trigonal ordered In0.875Ga0.125Se0.75S0.25 (space group P3m1), neutral S-site vacancy (site 2 of 2), supercell of 48 atoms; r²SCAN+D3(BJ); average nearest-neighbor outward relaxation at the defect site -0.340 Å; displacement d_max of the most displaced host atom 0.341 Å
HfZrTa2Ge2 (space group I4mm), neutral Zr vacancy, 30-atom cell; r²SCAN; average nearest-neighbor outward relaxation at the defect site -0.042 Å; displacement d_max of the most displaced host atom 0.043 Å
rhombohedral YLu2ScO6 (space group R3), neutral Lu-site vacancy (site 1 of 2), supercell of 30 atoms; r²SCAN; average nearest-neighbor outward relaxation at the defect site 0.217 Å; displacement d_max of the most displaced host atom 0.295 Å
SrLaCuTe3 (space group P-1), neutral Cu-on-La antisite, 36-atom cell; r²SCAN; average nearest-neighbor outward relaxation at the defect site -0.150 Å; displacement d_max of the most displaced host atom 0.629 Å
In2Al2PAs3 (space group Amm2), neutral Al-on-P antisite, 32-atom cell; r²SCAN; average nearest-neighbor outward relaxation at the defect site 0.121 Å; displacement d_max of the most displaced host atom 0.206 Å
cubic AuAg7 (space group Fm-3m), neutral Au-site vacancy, supercell of 32 atoms; r²SCAN; average nearest-neighbor outward relaxation at the defect site -0.042 Å; displacement d_max of the most displaced host atom 0.042 Å
triclinic In3Ga4As2Sb5 (space group P1), neutral Sb-site vacancy (site 3 of 5), supercell of 28 atoms; r²SCAN; average nearest-neighbor outward relaxation at the defect site -0.277 Å; displacement d_max of the most displaced host atom 0.926 Å
triclinic Ca3Au8Sn3 (space group P-1), neutral Sn on the Ca site (next to 12 Au and 4 Sn), supercell of 28 atoms; r²SCAN; average nearest-neighbor outward relaxation at the defect site 0.006 Å; displacement d_max of the most displaced host atom 0.146 Å
tetragonal Ba3Ga2 (space group P4/mbm), neutral Ga-site vacancy, supercell of 40 atoms; r²SCAN; average nearest-neighbor outward relaxation at the defect site 0.254 Å; displacement d_max of the most displaced host atom 0.323 Å
Ti3In (space group Fm-3m), neutral In-on-Ti antisite (next to 4 In and 4 Ti), 32-atom cell; r²SCAN; average nearest-neighbor outward relaxation at the defect site 0.073 Å; displacement d_max of the most displaced host atom 0.082 Å
cubic K2FeO6I (space group Fm-3m), neutral I-site vacancy, supercell of 40 atoms; r²SCAN (remark: not the ground state); average nearest-neighbor outward relaxation at the defect site 0.362 Å; displacement d_max of the most displaced host atom 0.362 Å
tetragonal LaMnSi (space group P4/nmm), neutral La on the Mn site, supercell of 24 atoms; GGA-PBEsol; average nearest-neighbor outward relaxation at the defect site 0.408 Å; displacement d_max of the most displaced host atom 0.412 Å